Computed values

## InBP2 (space group R3m)
revPBE+D3(BJ) results
remark: doubtful: the gap is so narrow that the bands may be crossed or inverted
theoretical minimum direct band gap: 0.193 eV

## Ge1 O4 Si1 (space group #65)
PBEsol results
ΔE<sub>f</sub>: -2.25 eV per atom